Simulation summary

a-SiO<sub>2</sub> (1.4 free OH nm⁻²), etch step (*O)SiF3 + HF(g) + HF(g) → *OH + HF(g) + SiF4(g) (HF breaking the last Si-O back bond, with a second HF as the proton's relay; once the site has reacted with 2 HF), Si center with bond distances of 1.56, 1.57 and 1.58 Å to F and 1.59 Å to O before reaction, 1.59 Å bond cleaved, 1.45 nm² simulation cell | r2SCAN+rVV10 (remark: one patch of a glass that a learned potential made; one site of one small amorphous model; the surface is metastable, as it has a lower form) | E<sub>HOMO</sub> of the reacted slab (E<sub>vac</sub> = 0, any gas product removed) -7.82 eV | vacuum-referenced energy of the slab's lowest unoccupied state after reaction and desorption of any volatile product -1.88 eV | change in supercell dipole along the outward surface normal, from the pre-reaction surface to the post-reaction surface free of gaseous products 0.45 e Å